compound & symmetry & system & functional & remark & substitution energy [eV] \\
\hline
ScIn2GaN4 & Cm & Mg substituting for Sc, 1 in 4 & SevenNet-l3i5+D3(BJ) (machine-learned potential) & - & 2.12 \\
Se$_8$Sn$_2$TiV & P1, triclinic & I incorporated on the Se sublattice (I$_{\mathrm{Se}}$) (site 6 of 8), 1 out of 16 & rVV10 & - & -0.76 \\
As$_2$In$_6$PSb$_3$ & P3m1, trigonal & C incorporated on the P sublattice (CP), 1 out of 4 & PBEsol & - & 3.28 \\
ordered In$_{0.5}$Ga$_{0.5}$S$_{0.5}$Te$_{0.5}$ & P-6m2, hexagonal & Sb incorporated on the Te sublattice (SbTe), 1 out of 8 & r2SCAN+rVV10 & - & 1.10 \\
Ba2InSbSe5 & P21 & S substituting for Se (next to 1 In and 2 Sb), 1 in 20 & HSE06 & doubtful: it includes the strain energy of another functional's geometry & -0.19 \\
CK & I4$_1$/acd, tetragonal & P incorporated on the C sublattice (PC), 1 out of 16 & r2SCAN & - & 0.60 \\
Ag$_2$Sr$_5$Zn & Fmmm, orthorhombic & Y incorporated on the Sr sublattice (YSr) (9-fold site), 1 out of 20 & r2SCAN & - & 0.45 \\
A15 AuTa$_3$ & - & Fe incorporated on the Au sublattice (FeAu), 1 out of 8 & r2SCAN & - & 0.23 \\
kesterite-type Cu$_2$GeTe$_4$Zn & - & Ga incorporated on the Zn sublattice (GaZn), 1 out of 4 & HSE06 & doubtful: it includes the strain energy of another functional's geometry & 0.85 \\
tetragonal O$_3$W & P4/ncc, tetragonal & Au incorporated on the W sublattice (AuW), 1 out of 8 & PBEsol & doubtful & 12.00 \\
CGe$_2$Si$_{13}$ & Cm, monoclinic & As incorporated on the Si sublattice (AsSi) (site 13 of 13), 1 out of 39 & PBEsol & - & 0.07 \\
D03 Fe$_3$Ga & Fm-3m, cubic & Co incorporated on the Fe sublattice (CoFe) (next to 8 Fe), 1 out of 24 & BEEF-vdW & doubtful: it includes the strain energy of another functional's geometry & 0.13 \\
fluorite-type Al$_2$Pt & Fm-3m, cubic & Cr incorporated on the Al sublattice (CrAl), 1 out of 16 & r2SCAN & - & 1.48 \\
Ga3AlSb4 & P-4m2 & Zn substituting for Ga (site 1 of 2), 1 in 12 & r2SCAN & - & 0.48 \\
Al$_{12}$W & Im-3, cubic & Sn incorporated on the Al sublattice (SnAl), 1 out of 24 & r2SCAN & doubtful & 0.63 \\
Ge$_2$Ir & Fm-3m, cubic & Si incorporated on the Ge sublattice (SiGe), 1 out of 16 & r2SCAN+SOC & - & -0.37 \\
Ag$_5$Ca$_4$Mg & P4/mmm, tetragonal & Hf incorporated on the Ca sublattice (HfCa) (8-fold site), 1 out of 16 & r2SCAN+SOC & doubtful: it includes the strain energy of another functional's geometry & 1.05 \\
beta-O$_2$Pb & - & Fe incorporated on the Pb sublattice (FePb), 1 out of 8 & GAM & doubtful & 0.73 \\
La6IrCo & R-3 & Ru substituting for Co, 1 in 4 & r2SCAN & - & -0.97 \\
Ba$_3$Cr$_2$O$_8$ & R-3m, rhombohedral & Sr incorporated on the Ba sublattice (SrBa) (6-fold site), 1 out of 6 & r2SCAN & - & 0.01 \\
BaAgGaGe2 & I-4m2 & Zn substituting for Ga, 1 in 5 & r2SCAN & - & -0.13 \\
HfSSe & P-1, triclinic & P incorporated on the S sublattice (PS), 1 out of 12 & rev-vdW-DF2 & - & 2.48 \\
CuPt$_7$ & Fm-3m, cubic & Sn incorporated on the Cu sublattice (SnCu), 1 out of 4 & HSE06 & doubtful & -1.30 \\
As$_2$In$_6$NP$_3$ & Pm, monoclinic & Pb incorporated on the In sublattice (PbIn) (site 2 of 6), 1 out of 12 & HSE06 & doubtful: it includes the strain energy of another functional's geometry & 1.21 \\